First-principles data

At the GW (G0W0@r²SCAN) level, Bi4SnTe7 (P-3m1) (start: r²SCAN) shows a calculated energy gap of 0.64 eV.

According to rev-vdW-DF2, AlScTe3 (Cmc2_1) has a calculated energy gap of 0.59 eV.

At the HSE06 level, CaCr2Mg28O32Pd (Fmm2) shows a calculated energy gap of 2.19 eV.

At the r2SCAN level, MoZr5 (C2/m) shows a calculated energy gap of 0.00 eV.